We ran OFR2 on Ge$_{2}$SiSn$_{3}$ (P3m1) and found that its electronic density of states near the Fermi level (within about 0.2 eV) is 0.015 states/eV per atom. When Ge$_{2}$Zr (Fddd) is calculated with DFT-LDA, the electronic density of states near the Fermi level (within about 0.2 eV) is 0.313 states/eV per atom. When B$_{6}$Nb$_{2}$Zn (P6/mmm) is calculated with BEEF-vdW, the electronic density of states near the Fermi level (within about 0.2 eV) is 0.200 states/eV per atom. We ran rSCAN on BaMgSr (F$\bar{4}$3m) (keeping the BaSrIn lattice) and found that its electronic density of states near the Fermi level (within about 0.2 eV) is 1.539 states/eV per atom and its average v$_{F}$ is 2.722 10⁵ m/s. We ran DFT-LDA on ordered TaMo$_{0.5}$W$_{0.5}$C (P3m1) and found that its electronic density of states near the Fermi level (within about 0.2 eV) is 0.383 states/eV per atom. When L10 PtV (+1.5% isotropic strain within the (100) plane) is calculated with vdW-DF2, the electronic density of states near the Fermi level (within about 0.2 eV) is 0.964 states/eV per atom, the average v$_{F}$ is 3.647 10⁵ m/s, the strain energy is 9.035 meV/atom and the mean in-plane normal stress in the tension-positive convention is 6.114 GPa. When HfTe (P-6m2) (at 4 GPa) is calculated with TM, the electronic density of states near the Fermi level (within about 0.2 eV) is 0.110 states/eV per atom. When Cu$_{2}$In (Fd$\bar{3}$m) is calculated with PBEsol+D3, the electronic density of states near the Fermi level (within about 0.2 eV) is 0.237 states/eV per atom. We ran MS-PBEl on LiSn$_{2}$Y (I4/mmm) and found that its electronic density of states near the Fermi level (within about 0.2 eV) is 0.343 states/eV per atom and its average v$_{F}$ is 6.354 10⁵ m/s. When Au$_{3}$Zn (Cmmm) is calculated with DFT (PBEsol), the electronic density of states near the Fermi level (within about 0.2 eV) is 0.286 states/eV per atom, the average v$_{F}$ is 9.554 10⁵ m/s, the polarization-averaged intraband plasma energy is 7.475 eV and the orientationally averaged ρλ figure of merit is 10.03 10⁻¹⁶ Ω m². We ran HSE06 hybrid DFT on AlB2-type B$_{2}$Ti (P6/mmm) (-1.2% isotropic strain within the (10$\bar{1}$0) plane) and found that its electronic density of states near the Fermi level (within about 0.2 eV) is 0.095 states/eV per atom, its strain energy is 5.259 meV/atom and its mean in-plane normal stress in the tension-positive convention is -8.678 GPa. When As$_{2}$BaCuMg (I$\bar{4}$m2) is calculated with r2SCAN meta-GGA, the electronic density of states near the Fermi level (within about 0.2 eV) is 0.488 states/eV per atom, the polarization-averaged intraband plasma energy is 3.283 eV, the intraband plasma energy for polarisation parallel to the basal plane is 3.289 eV, the c-axis Drude plasma frequency is 3.270 eV, the orientationally averaged ρλ figure of merit is 21.28 10⁻¹⁶ Ω m² and the in-plane ρλ product is 20.52 10⁻¹⁶ Ω m². We ran DFT (PBEsol) on ZrNbCGe (P-3m1) and found that its electronic density of states near the Fermi level (within about 0.2 eV) is 0.369 states/eV per atom, its Voigt–Reuss–Hill shear modulus is 104.3 GPa, its isotropic Young's modulus in the Voigt–Reuss–Hill (VRH) scheme is 262.2 GPa, its single-crystal elastic constant C11 is 289.8 GPa, its single-crystal elastic constant C12 is 114.4 GPa and its single-crystal elastic constant C13 is 130.2 GPa. We ran PBEsol+U on CuGdGe$_{2}$Mn (I$\bar{4}$m2) (-1.2% isotropic strain within the (100) plane) and found that its electronic density of states near the Fermi level (within about 0.2 eV) is 0.514 states/eV per atom, its spin polarisation of the electronic states near the Fermi level is -27.33 % and its largest single-site spin moment (m$_{max}$) is 6.957 Bohr magnetons. We ran DFT (PBEsol) on SnTe$_{4}$Zn$_{3}$ (P$\bar{4}$3m) and found that its electronic density of states near the Fermi level (within about 0.2 eV) is 0.186 states/eV per atom, its single-crystal elastic constant C11 is 49.39 GPa, its single-crystal elastic constant C12 is 36.26 GPa and its single-crystal elastic constant C44 is -10.26 GPa. We ran DFT (PBEsol) on MgMoNi2C (P4/mmm) and found that its electronic density of states near the Fermi level (within about 0.2 eV) is 0.827 states/eV per atom, its spin polarisation of the electronic states near the Fermi level is -50.83 %, its Voigt–Reuss–Hill shear modulus is 91.77 GPa, its isotropic Young's modulus in the Voigt–Reuss–Hill (VRH) scheme is 237.9 GPa, its single-crystal elastic constant C11 is 317.3 GPa and its single-crystal elastic constant C12 is 132.7 GPa. When InNSn$_{2}$ (R$\bar{3}$m) is calculated with r²SCAN+SOC, the electronic density of states near the Fermi level (within about 0.2 eV) is 0.299 states/eV per atom and the average v$_{F}$ is 10.77 10⁵ m/s. We ran r2SCAN meta-GGA on AgBaSi (P6$_{3}$/mmc) (keeping the BaCuSi lattice) and found that its electronic density of states near the Fermi level (within about 0.2 eV) is 0.542 states/eV per atom, its polarization-averaged intraband plasma energy is 4.786 eV, its intraband plasma energy for polarisation parallel to the basal plane is 5.700 eV, its c-axis Drude plasma frequency is 1.933 eV, its orientationally averaged ρλ figure of merit is 15.13 10⁻¹⁶ Ω m² and its in-plane ρλ product is 11.15 10⁻¹⁶ Ω m². We ran DFT (PBEsol) on AuSbSn (P3m1) (1.5 GPa) and found that its electronic density of states near the Fermi level (within about 0.2 eV) is 0.429 states/eV per atom and its average v$_{F}$ is 11.41 10⁵ m/s. We ran DFT (PBEsol) on Hg$_{3}$Ni$_{2}$Zr (P6/mmm) and found that its electronic density of states near the Fermi level (within about 0.2 eV) is 0.740 states/eV per atom, its Voigt–Reuss–Hill shear modulus is 34.80 GPa, its isotropic Young's modulus in the Voigt–Reuss–Hill (VRH) scheme is 95.86 GPa, its single-crystal elastic constant C11 is 162.2 GPa, its single-crystal elastic constant C12 is 119.0 GPa and its single-crystal elastic constant C13 is 103.7 GPa. We ran AM05 on CuGe$_{2}$LaZn (I$\bar{4}$m2) and found that its electronic density of states near the Fermi level (within about 0.2 eV) is 0.433 states/eV per atom. We ran BEEF-vdW on Sc4InAl (P-6m2) and found that its electronic density of states near the Fermi level (within about 0.2 eV) is 1.392 states/eV per atom, its Voigt–Reuss–Hill shear modulus is 41.73 GPa, its isotropic Young's modulus in the Voigt–Reuss–Hill (VRH) scheme is 103.9 GPa, its single-crystal elastic constant C11 is 126.9 GPa, its single-crystal elastic constant C12 is 59.24 GPa and its single-crystal elastic constant C13 is 26.86 GPa. When Ru$_{2}$SbTi (P4/mmm) is calculated with r2SCAN meta-GGA, the electronic density of states near the Fermi level (within about 0.2 eV) is 0.622 states/eV per atom, the average v$_{F}$ is 3.234 10⁵ m/s, the polarization-averaged intraband plasma energy is 3.691 eV, the intraband plasma energy for polarisation parallel to the basal plane is 2.860 eV, the c-axis Drude plasma frequency is 4.951 eV and the orientationally averaged ρλ figure of merit is 16.30 10⁻¹⁶ Ω m². We ran DFT-LDA on B2 RuAl (Pm-3m) and found that its electronic density of states near the Fermi level (within about 0.2 eV) is 0.775 states/eV per atom and its average v$_{F}$ is 5.726 10⁵ m/s. We ran AM05 on MnMo$_{2}$Ti$_{3}$ (R$\bar{3}$m) and found that its electronic density of states near the Fermi level (within about 0.2 eV) is 1.021 states/eV per atom. When AsLaPt (P$\bar{6}$m2) is calculated with DFT (PBEsol), the electronic density of states near the Fermi level (within about 0.2 eV) is 0.383 states/eV per atom, the average v$_{F}$ is 3.543 10⁵ m/s, the Voigt–Reuss–Hill shear modulus is 43.45 GPa, the isotropic Young's modulus in the Voigt–Reuss–Hill (VRH) scheme is 115.5 GPa, the single-crystal elastic constant C11 is 207.5 GPa and the single-crystal elastic constant C12 is 130.8 GPa. When BCo$_{2}$SiZr (I4mm) is calculated with DFT (PBEsol), the electronic density of states near the Fermi level (within about 0.2 eV) is 0.523 states/eV per atom, the Voigt–Reuss–Hill shear modulus is 138.4 GPa, the isotropic Young's modulus in the Voigt–Reuss–Hill (VRH) scheme is 344.5 GPa, the single-crystal elastic constant C11 is 377.8 GPa, the single-crystal elastic constant C12 is 158.8 GPa and the single-crystal elastic constant C13 is 150.9 GPa. When Al$_{2}$Fe$_{3}$Ti (P4/mmm) is calculated with WC, the electronic density of states near the Fermi level (within about 0.2 eV) is 0.970 states/eV per atom, the spin polarisation of the electronic states near the Fermi level is -54.59 % and the largest single-site spin moment (m$_{max}$) is 0.910 Bohr magnetons. We ran DFT (PBEsol) on ordered Ti$_{0.5}$Hf$_{0.5}$S$_{0.5}$Se$_{1.5}$ (P3m1) and found that its electronic density of states near the Fermi level (within about 0.2 eV) is 0.167 states/eV per atom. When Ti$_{2}$W$_{3}$ (R$\bar{3}$m) is calculated with optB88-vdW, the electronic density of states near the Fermi level (within about 0.2 eV) is 1.167 states/eV per atom. We ran optB88-vdW on AlMo$_{5}$ (Cmmm) and found that its electronic density of states near the Fermi level (within about 0.2 eV) is 0.665 states/eV per atom. We ran DFT-LDA on MoRu$_{2}$Si (P4/mmm) and found that its electronic density of states near the Fermi level (within about 0.2 eV) is 0.609 states/eV per atom and its average v$_{F}$ is 5.115 10⁵ m/s.